Q: What does r2SCAN+rVV10 give for InTiCl₃ (Pnma, #62)?
A: The formation energy is -1.51 eV atom⁻¹.

Task: estimate the PBEsol+U+V result for Co2WCl7 (P2/c) (element: W).
Answer: mean Hubbard parameter U from linear-response calculations 2.96 eV, mean extended Hubbard parameter V for metal–ligand pairs (linear response) 0.09 eV and fraction of d character at the top of the valence band in PBEsol+U+V 65 %

Q: What does r2SCAN+U give for LiMn₂O₄ (lithium manganate) (Pmn2₁, #31)?
A: The maximum local magnetic moment is 3.25 Bohr magnetons, the μ_0M_s is 1.19 T, the absolute value of the spin polarization at EF is 100 % and the energy gain of the FM state over the most stable alternative spin configuration is 28 meV per magnetic atom.

Task: estimate the r2SCAN+rVV10 result for RbKAgAs (Ama2, #40).
Answer: density 4.17 g/cm³, formation energy ΔEcp relative to the most competing phases 6 meV per atom and cohesion energy 2.46 eV atom⁻¹